First-principles data

aqueous cleavage of the Si-O bond of Si(OH)2-O in the ring Si(OH)2O(SiH2O)3 (a cluster model of SiO2) by OH⁻, extra explicit waters: 3, etchant: 1 M, mechanism: associative by ωB97M-V/C-PCM//B3LYP-D4 (remark: this method missed its lab check) → maximum Gibbs energy rise from the reactants or any minimum to a later transition state at 25 °C 59.1 kJ mol⁻¹, log₁₀(k_TST/s⁻¹) per bond (25 °C, [etchant] = 1 M) 2.4